{"formula": "hexagonal BaLi5", "sg": "P6/mmm", "xc": "DFT-PBEsol", "crystallographic density Dx [g cm⁻³]": 1.69, "D(EF) [per eV per atom]": 0.83}